Calculated properties

Task: estimate the PBEsol result for Zr4FeCo (I422).
Answer: volume per atom 18 Å³/atom

Task: estimate the PBEsol result for ordered Ba0.5Sr0.5MgCoGa2 (P4/mmm) (2:2 superlattice).
Answer: ρ 5.392 g cm⁻³, mean NN distance 2.525 Å, unit-cell parameter a 4.628 Å, unit-cell parameter c 19.27 Å, average distance from Ba to its 12 nearest neighbors 3.332 Å and average distance from Sr to its 12 nearest neighbors 3.304 Å

Q: What does r²SCAN give for Sc3PS2 (Immm)?
A: The ρ is 3.504 g cm⁻³, the mean NN distance is 2.601 Å, the unit-cell parameter a is 3.716 Å, the cell length b is 5.245 Å, the unit-cell parameter c is 11.18 Å and the average distance from P to its 6 nearest neighbors is 2.594 Å.

Q: What does PBEsol give for Nb4FeCu (P4/nbm) (1 + 1 superlattice)?
A: The density of states within about 0.4 eV of the Fermi energy is 1.039 states/eV per atom.